Computed values

Formula & System & Theory & Remark & Result \\
\hline
low-k organosilicate glass (SiCOH) with a 1:1 CH3:Si ratio (Si$_{22}$C$_{22}$O$_{33}$H$_{66}$ supercell) & reaction Si-CH3 + HCl → Si-Cl + CH4 of one molecule with one Si-CH3 bond, at one 1.84 Å bond picked for a low transition state, with the attacked Si bonded to 3 O and 1 C, and the leaving C to 3 H and 1 Si at angles of 111°, 111° and 112° to the bond & transition-state theory on r2SCAN+rVV10 & not checked against measurements; the glass is a bond-switching model; no tunnelling or back reaction & log₁₀ A (pre-exponential factor A in s⁻¹, with zero-point correction, 900 °C) 12.1 \\
theta-aluminum(III) oxide & oxygen-site vacancy next to a fluorine atom occupying an oxygen lattice site ($\mathrm{V_{O}}$–$\mathrm{F_{O}}$), in its lowest form at each charge & DD-r2SCAN & not checked against measurements & relaxation volume for q = -1, E$_{F}$ at the VBM 2.8 Å³; defect relaxation volume in charge state -1 at E$_{F}$ = E$_{CBM}$ -4.5 Å³; strain derivative of the defect formation energy, dE_f/dε, for biaxial tension in the (001) plane, q = -1, E$_{F}$ at the VBM -124 meV/%; slope of defect formation energy vs. tensile strain, uniaxial stress along [100], charge -1, Fermi level at the valence band edge -17 meV/% \\